Calculated properties

| Formula | System | Functional | Remark | Result |
|---|---|---|---|---|
| non-crystalline In-Ga oxide of metal composition In:Ga = 1:5 | Ga atom (bonded to 5 O; 3.59 Å from the defect) at an O vacancy holding one H (charge +1; as H on metal; the missing O was bonded to 3 Ga; nearest metals Ga at 1.8 Å, Ga at 2.0 Å, Ga at 2.1 Å, Ga at 3.1 Å and Ga at 3.6 Å) | r2SCAN meta-GGA | such values missed their lab check; a learned potential made the glass | ⁷¹Ga quadrupolar coupling constant C_Q 26.9 MHz; quadrupolar asymmetry 0.18 |
| capacitor at V = 0 (film: wurtzite GaN (0001), both electrodes: VN (111) with N termination) | 8 cation layers thick, rock-salt VN strained to match the film, abrupt interfaces, single domain | LDA on r2SCAN+rVV10 geometries | the same calculation in r2SCAN+rVV10 missed its lab check; an electrode reconstructed; sensitive to spin; includes any change in the interface's bonding | electron barrier change ΔΦ_n upon polarization switching (away from the electrode minus toward it) -0.23 eV |